Be3Ge2O7 (P21, monoclinic), (001) face by r²SCAN => surface energy γ 0.5 J m⁻²
Lu3BiMo2O12 (C2, monoclinic), (110) face by r2SCAN+U => surface energy γ 0.8 J m⁻²
CsGe2Cl5 (Pmn21, orthorhombic), (120) face by r2SCAN+rVV10 => surface energy γ 0.2 J m⁻²
Zn(OH)2·H2O (R3), (10-11) surface by r²SCAN => surface energy γ 0.3 J m⁻²
MgCd2Sb6 (I4122, tetragonal), (112) face by r2SCAN+rVV10 => surface energy γ 0.6 J m⁻²
Na2BiSbSe4 (C2), (221) surface by r²SCAN => surface energy γ 0.2 J m⁻²
pyrite-type PtP2 (Pa-3), (210) surface by r²SCAN (remark: may be polar) => surface energy γ 2.0 J m⁻²
MoN2H2 (P63/mmc, hexagonal), (0001) face by r2SCAN+rVV10 => surface energy γ 0.2 J m⁻²
Sc2Si2O7 (P43212, tetragonal), (201) face by r2SCAN+rVV10 (remark: perhaps lowered by a distortion) => surface energy γ 1.6 J m⁻²
ZnSn2O3 (Cmc21), (100) surface by r²SCAN => surface energy γ 0.1 J m⁻²
GeSiB7As7 (Pmm2), (118) surface by r²SCAN => surface energy γ 1.4 J m⁻²
Ta2H3 (Fdd2, orthorhombic), (110) face by r²SCAN => surface energy γ 0.9 J m⁻²